the gas-phase protolysis Al(NH2)2F + NH3 → Al(NH2)3 + HF
functional: ωB97X-D3(BJ)
internuclear separation of the reacting Al–F bond in the first reactant: 1.66 Å
Mayer's bond order for the reacting aluminum-fluorine bond in the first-listed reactant: 1.07
first reactant's Hirshfeld charge on aluminum: 0.67 e
reacting H-N bond distance in reactant 2: 1.01 Å
Mayer bond order of the reacting H-N bond in the second reactant: 1.00

amorphous HfOF₂ (a-HfOF₂), reaction Hf* + F* + HNMe2(g) → Hf(NMe2)* + HF(g) at a top Hf atom (originally bonded to 6 F), 1.39 nm² supercell
functional: ωB97M-V//r2SCAN+rVV10
remark: not checked against measurements; one site of one small amorphous model
reaction energy of ligand uptake: 0.73 eV

bare hexagonal La2O3(0001), Cl atom (bonded to Hf, and to La of the surface; one of 2 alike) of intact adsorbed HfCl4, coverage 0.83 per nm²
functional: PBEsol ΔSCF on r2SCAN+rVV10 geometries
remark: its lab check passed, but had no case like this; a little less sure, as it converged slowly
EB(Cl 2p3/2) (adsorbate-free surface E_vac = 0, calibrated to one experimental line): 203.45 eV

β-Si₃N₄ (0001) with surface densities of 6.0 nm⁻² for NH₂ and 6.0 nm⁻² for NH, C atom (in C4H12N2Sb; bonded to 3 H and N; one of 4 alike) of the adsorbed product of the step N-H* + Sb(NMe2)3 → N-Sb(NMe2)2* + HNMe2, surface concentration Γ = 0.67 nm⁻²
functional: PBEsol ΔSCF on r2SCAN+rVV10 geometries
remark: not checked against measurements; the product may have lower forms; less sure, as electrons probably drifted into a level that the hole pulls down
core-level C 1s binding-energy shift (relative to C bonded to 3 H and N in gaseous Sb(NMe2)3): -1.17 eV

V atom inserted into amorphous Ru₈₀P₂₀, relaxation started from the biggest holes in the network, averaged over sites
functional: DFT (r2SCAN)
remark: a learned potential made the glass
Bader charge of V at the transition state of the easiest hop: 1.16 e
Bader volume of V at the saddle point of the lowest-barrier hop: 9.0 Å³
magnetic moment of V at the easiest hop's saddle: 0 Bohr magnetons
nearest-neighbor distance of V at the saddle point of the lowest-barrier hop: 2.29 Å

La-doped polar orthorhombic (Pca2_1) Hf₀.₅Zr₀.₅O₂ with La on 6.25% of cation sites, compensating vacancies on 1.56% and uncompensated vacancies on 1.56% of the O sites, cell relaxed to zero stress, single Hf₁₅Zr₁₅La₂O₆₂ SQS, all units switched together through Pbcm, oxygen penetrating the cation planes
functional: DFT (r2SCAN)
remark: not checked against measurements; an electronic state is unsure
E_reversed − E_initial (dopants fixed in place): 3.9 meV per formula unit

amorphous TiSi2O6, one NH3 molecule, at one cell's lowest site, centred 2.3 Å from the nearest atom of the undisturbed glass, closest contact H to O 1.78 Å
functional: r2SCAN on r2SCAN+rVV10 geometries
remark: not checked against measurements; a learned potential made the glass; bonds of the glass change; counted from a lower form of the glass
energy of solution from the gas phase (negative if energetically favourable): -1.12 eV

the reaction SiH2I2* → SiHI2* + H* on Si-terminated NiSi2(111) precovered with 5.2 CH2CHCH2 per nm², 1.15 nm² cell
functional: RPBE//rev-vdW-DF2
remark: not checked against measurements; the surface itself rearranges; the layer rearranges into a higher form than its reference, and a lower one may exist; the layer has a lower arrangement that the search missed; the search may have missed a lower arrangement of the layer
ΔrE for separately adsorbed species: 0.95 eV

pristine C54 TiSi₂(001), C atom (in C3H9Si; bonded to 3 H and Si; one of 2 alike) of reacted SiMe3F (split into C3H9Si (on Si and Ti) and F (on Ti)), surface concentration Γ = 0.64 nm⁻²
functional: RPBE ΔSCF on r2SCAN+rVV10 geometries
remark: its lab check passed, but had no case like this; the thin slab distorts; the surface is metastable, as it has a lower form; other products may be lower
C 1s binding energy (referenced to the Fermi level, calibrated to one measured line): 284.44 eV

amorphous InGaZnO4 (cooled at 3 K/ps), O atom (neighbours Ga at 1.89 Å (which has 5 O), Zn at 2.05 Å (4 O), Zn at 2.10 Å (5 O), In at 2.19 Å (4 O)), defect-free, quenched sample 7, 1 eV broadening, energy scale calibrated to ZnO's measured peak
functional: LAK with a full core hole on r2SCAN geometries
remark: not checked against measurements; a learned potential made the glass
O K-edge XAS peak cross-section (1st of 2 peaks): 1.16 Mb
σ_abs at O K-edge peak 2 of 2: 0.52 Mb

layered hexagonal (held flat) AlN with In on 8.33% of the cation sites and Y on 8.33% of the cation sites, stress-free, one quasi-random Al40In4Y4N48 cell
functional: DFT (LDA)
remark: not checked against measurements
a-axis length: 3.366 Å
c lattice parameter: 4.285 Å

GaP, Cd-Zn pair (Cd_{Ga}–Zn_{Ga}), charge -1, spin 1/2, about Cs symmetry, nucleus: P with 4 Ga at 2.35 to 2.37 Å, 3.73 Å from the atom with the most spin, mean of 2 alike
functional: DD-PBE0 on HSE06 geometries
remark: the isotropic part lacks core polarization
³¹P isotropic hyperfine interaction a_iso: 9.84 MHz
b(³¹P) (A∥ = a + 2b): 11.1 MHz

W (space group Im3̄m), Sb dissolved
functional: DFT (r2SCAN)
remark: this method missed its lab check on differences between solutes
Q_vac (equilibrium, from the most stable site): 5.09 eV

electron-impact ion-pair formation from gas-phase Nb(C(CH3)3)F₄, e⁻ + Nb(C(CH3)3)F₄ → NbF₄⁻ + (CH3)3C⁺ + e⁻
functional: B2GP-PLYP-D3(BJ)//ωB97X-D3(BJ)
remark: not checked against measurements
thermochemical threshold at 0 K: 7.24 eV

GaSb(110) surface without adsorbates, reaction H2O(g) → OH* + H* (dissociative adsorption; OH goes to the Ga atom and H to the Sb atom) at two bonded surface atoms (bare Ga and bare Sb), 1.58 nm² supercell
functional: rev-vdW-DF2//r2SCAN+rVV10
remark: not checked against measurements
adsorption energy prior to reaction, negative for binding: -0.68 eV
reaction energy ΔE, separated reactants → product: 0.09 eV

adsorbate-free Pt (111) facet, Si atom (in C2H6Si; bonded to 2 C, and to 2 Pt of the surface) of the adsorbed product of the step SiMe3* → SiMe2* + Me* (earlier: SiMe3(NMe2) dissociates at its bond to NMe2), surface concentration Γ = 0.94 nm⁻²
functional: r2SCAN on r2SCAN+rVV10 geometries
remark: the program warned about the relaxation's electronic state; the product may have lower forms
ground-state QTAIM charge of Si: 2.41 e
Bader atomic charge q(Si) in the core-hole final state, hole charge counted: 1.20 e
adsorbate Bader electron gain in the core-hole state (overstates charge transfer): 1.60

Si₀.₅Ge₀.₅(100) p(2×2) buckled-dimer surface with 4.9 Cl atoms nm⁻² adsorbed on the initially clean surface, reaction HCl(g) → Cl(surface) + 1/2 H2(g), 1.23 nm² supercell
functional: r2SCAN+rVV10
remark: this method missed its lab check on metals; one random arrangement of the alloy
integral reaction energy at this coverage, averaged from zero coverage: -1.58 eV

InP, Ar at an interstitial site, ground-state configuration along the migration path
functional: DFT-PBEsol
remark: a rival form or path lies close; the same calculation in r2SCAN missed its lab check
isotropic elastic dipole in charge state 0 (positive for lattice expansion): 10.2 eV

surface reaction NH₃(ads) → NH₂(ads) + H(ads) on Cp-covered Ir(111) (1.2 Cp nm⁻²), supercell area of 1.61 nm²
functional: harmonic transition-state theory on RPBE//rev-vdW-DF2
remark: any barrier to entering the layer is left out
log10 of the reactive sticking coefficient at 300 °C, neglecting site blocking by the layer: -9.1

Ta (space group P42/mnm), Li migration by the interstitial mechanism
functional: DFT (r2SCAN)
remark: not checked against measurements; activation energies built on it missed their lab check
Em along [001]: 0.77 eV
migration energy for three-dimensional diffusion: 0.86 eV

m-HfO₂, Sr-W pair (Sr_{Hf}–W_{Hf}), lowest formation energy configuration for each q
functional: hybrid DFT (HSE06)
remark: the supercell may bias an open shell's anisotropy; it may have changed its form; not checked against measurements
formation energy at -2% (001) biaxial strain relative to the unstrained crystal, charge state -1, Fermi level at the valence band maximum: 354 meV

COH* → CO* + H* on Rh(100)
functional: optB88-vdW//rev-vdW-DF2
remark: the same calculation in rev-vdW-DF2 missed its lab check
forward barrier Ea,fwd, referenced to the adsorbed reactant: 0.97 eV

perovskite GdScO3, (111) film at +2% biaxial strain, space group P21/c
functional: DD-PBE0 on r2SCAN+rVV10 geometries
remark: not checked against measurements; 4f levels left out
theoretical bandgap: 6.65 eV

amorphous In-Zn mixed oxide with a molar In-to-Zn ratio of 5:1, In atom (bonded to 5 O; to 6 O without the defect; 2.63 Å from the defect) at an O vacancy (charge +2; the missing O was bonded to 3 In; nearest metals In at 2.5 Å, In at 2.6 Å, In at 2.6 Å, In at 3.4 Å and In at 3.4 Å)
functional: HSE06 on r2SCAN geometries
remark: such values missed their lab check, which had only other elements; a learned potential made the glass
¹¹⁵In nuclear quadrupole coupling constant (C_Q): 400 MHz